First-principles data

| Formula | Space group | Case | Theory | Remark | net spin magnetic moment per cell [μB] | Maximum site-projected spin moment [μB] |
|---|---|---|---|---|---|---|
| MoSi2-type Al2Fe | #139 | Ag-for-Fe substitution (AgFe), x_Ag = 11.1% | GGA-PBEsol | - | 0.954 | 0.284 |
| B20 cobalt monosilicide | #198 | neutral Si-site vacancy (VSi), 32-atom supercell | GGA-PBE | doubtful: the moment doesn't fit the electron count, so bands are partly filled on this k-mesh | 3.573 | 0.356 |
| ZrHfSeS3O2 | - | As-for-O substitution (AsO) (next to 1 S) in a sheet, -2% in-plane biaxial strain, 12.5% As doping | GGA-PBE | doubtful: the moment doesn't fit the electron count, so bands are partly filled on this k-mesh | 0.591 | 0.119 |
| Cd8Se3Te5 | #6 | In-for-Cd substitution (InCd) (site 6 of 8), x_In = 6.25% | GGA-PBEsol | doubtful | 0.243 | 0.032 |